Calculated properties

| Formula | Symmetry | Case | Method | Distance from Cu to As (the 4 nearest As) [Å] | Stretching force constant between Cu and As (the 4 nearest As) [eV/Å²] |
|---|---|---|---|---|---|
| zinc blende AlAs | F-43m, #216 | Cu(Al) defect, in the q = -2 charge state | HSE06 | 2.40 | 3.7 |